Calculated properties

r²SCAN+rVV10 predicts that a C atom (bonded to F and 2 C, and to Ga of the surface; one of 2 alike) of intact adsorbed hexafluorobutadiene on bare GaN (101̄0) substrate (coverage 1.01 per nm²) has a bond length C-F of 1.36 Å, a shortest bond length C-C of 1.55 Å, a longest bond length C-C of 1.58 Å, a bond length C-Ga (to the surface) of 2.07 Å and a height above the adsorbate-free surface's top heavy atom of 1.8 Å.

r²SCAN+rVV10 predicts that a C atom (bonded to F and 2 C) of intact adsorbed hexafluorobutadiene on bare cubic TaN(100), distorted (coverage 0.65 per nm²) (remark: the thin slab distorts; the surface is metastable, as it has a lower form; at best metastable, as a reacted form is lower) has a bond length C-F of 1.34 Å, a shortest bond length C-C of 1.37 Å, a longest bond length C-C of 1.51 Å and a height above the adsorbate-free surface's top heavy atom of 2.0 Å.